Pmn21-HfO2 (polar orthorhombic) as a freestanding (101) slab 6 cation layers thick, indexed on a 3.4 × 5.1 × 3.8 Å cell, 1×2 cell, with 1 × (O²⁻ added on the positive face and O²⁻ taken off on the negative face) per 52 Å² cell | PBEsol on r²SCAN+rVV10 geometries (remark: not checked against measurements; it may have no barrier to the lower form; only metastable) | vacuum level at the polarization's positive face minus that at its negative face: 0.50 eV
a free-standing (111) film of 5 cation layers cut from polar orthorhombic (Pca21) Hf0.5Zr0.5O2, polar axis c, Hf and Zr in alternate planes, with 4 × (O replaced by NH) on each face per 45 Å² cell | PBEsol on r²SCAN+rVV10 geometries (remark: not checked against measurements; sensitive to the arrangement of H) | vacuum level at the polarization's positive face minus that at its negative face: -1.55 eV